Calculated properties

crystal, space group, experiment, method, remark, energy of formation [eV per atom]
monoclinic Ga2S3, Cc, formation enthalpy = -516.3 kJ/mol (298 K), DFT (LDA), doubtful: it includes the strain energy of another functional's geometry, -0.75